Computed values

With PET-OMat-S (machine-learned potential), we obtain for a neutral nitrogen vacancy (site 5 of 8) in ordered Ge0.5Si2.5N4 in Pm, no. 6 (28-atom cell, from the pure elements) an energy of formation of 4.96 eV.
With PET-OMAD-S (machine-learned potential), we obtain for a neutral carbon interstitial in TiAg in P4/nmm, no. 129 (32-atom cell, Ag-rich) an energy of formation of -0.46 eV.
Calculations on neutral sulfur on the selenium site (site 4 of 7) in a sheet of ordered SnS0.25Se1.75 (36-atom cell, from the pure elements) with MACE-MPA-0 (machine-learned potential) yield an energy of formation of -0.02 eV.
With MACE-MPA-0 (machine-learned potential), we obtain for a neutral selenium vacancy in ZrSeTe in P3m1, no. 156 (27-atom cell, from the pure elements) (remark: doubtful: it includes the strain energy of another functional's geometry) an energy of formation of 2.47 eV.